DFT results

- CN4Zr5 in I4/m, #87: PET-OMat-S (machine-learned potential) min. optical phonon freq. at Γ (imag. as negative) 158.4 cm⁻¹
- Pd4GeSi3 in Pm: SevenNet-0 (machine-learned potential) (remark: doubtful: it relaxed to a cell whose proportions differ from the given one's by over 8%) min. optical phonon freq. at Γ (imag. as negative) 64.79 cm⁻¹